With DFT (r2SCAN), we obtain for ordered Zr₃In₀.₂₅Al₀.₇₅ (P4/mmm) a rigidity modulus of 57.7 GPa, a Young's modulus of 145 GPa, a Poisson's ratio (μ) of 0.26, a calculated density of 6.29 g cm⁻³, a bulk modulus of elasticity of 102 GPa and a universal anisotropy index A^U of 0.70.
Calculations on ordered CaMg₀.₅Zn₁.₅Ga₂ (P4̄m2) with DFT (r2SCAN) yield an average atomic basin volume of calcium from Bader analysis of 14.7 Å3, an average atomic basin volume of magnesium from Bader analysis of 6.9 Å3, an average atomic basin volume of zinc from Bader analysis of 20.3 Å3 and an average atomic basin volume of gallium from Bader analysis of 24.7 Å3.
Calculations on RuMg₆O₈ (Fm3̄m) with DFT (r2SCAN) yield an average ruthenium spin moment with its induced spin polarisation included of 1.97 μB.
Calculations on Sc₄YSi₄ (P2₁2₁2₁) with DFT (r2SCAN) yield a heat of formation of -0.85 eV/atom.
With DFT (r2SCAN), we obtain for Ir₆NiFe₅ (Cmmm) a calculated fundamental gap including spin–orbit effects of 0.00 eV.
With r²SCAN+rVV10, we obtain for Cu3TeS (P21/m) an elastic tensor component C11 of 62.4 GPa, an elastic tensor component C12 of 51.6 GPa, an elastic tensor component C13 of 42.1 GPa, an elastic tensor component C22 of 128 GPa, an elastic tensor component C23 of 39.0 GPa and an elastic tensor component C33 of 65.7 GPa.
Calculations on HfAgTeO₆ (C2/c) with DFT (r2SCAN) yield a me* of 2.40 m₀.
Calculations on AlHf₃B₄ (Pmmm) with DFT (r2SCAN) yield a CIELAB lightness L* of 75, an a* coordinate in CIELAB color space of 0.00, a CIELAB yellow-blue coordinate b* of -2 and a metric chroma C*ab of 2.